Crystal, Space group, System, Functional, Remark, Result
Rb6AlSb3, P21/m, -, r2SCAN+rVV10, -, mean Bader basin volume (Rb) 31.6 Å³; mean Bader basin volume (Al) 16.1 Å³; mean Bader basin volume (Sb) 63.7 Å³
Zn₃NiLa, Cmcm, -, r²SCAN, -, "electrons per atom (filled shells, Zn 3d) 10; band centre from the Fermi level (filled shells, Zn 3d) -7.42 eV"
ErCuTe₂O₆Br, P2₁/c, -, r²SCAN, 4f levels left out, energy above hull 0.0 meV/atom; density 5.97 g/cm³; net moment without 4f moments 0.00 μB per formula unit
OsSrNa₂Cl₈, P2/m, -, r2SCAN+rVV10, -, mean Bader charge (Na) 0.89 e; mean Bader charge (Sr) 1.64 e; mean Bader charge (Os) 1.54 e; mean Bader charge (Cl) -0.62 e
PaCuTlS₃, Cmcm, -, r²SCAN, -, electron density of states mass 8.6 m_e; effective density of conduction states at 300 K 6.3e+20 per cm³; distance to the next conduction band of its spin 0.00 eV; hole mass 35 m_e; hole density of states mass 23 m_e; effective density of valence states at 300 K 2.7e+21 per cm³
CsNaSn2I6, R3, 119Sn Mössbauer spectrum, r2SCAN+rVV10, -, mean isomer shift against CaSnO3 or SnO2 3.89 mm/s
CsK2CrF6, P21/c, -, r2SCAN+U, -, electron density of states mass 13 m_e; effective density of conduction states at 300 K 1.1e+21 per cm³; distance to the next conduction band of its spin 0.00 eV; distance to the conduction bottom of the other spin 0.70 eV; hole density of states mass 28 m_e; effective density of valence states at 300 K 3.7e+21 per cm³
Y2RhSi3, P63/mmc, -, r²SCAN, -, resistivity times mean free path along worst axis 33.9 ×10⁻¹⁶ Ω m²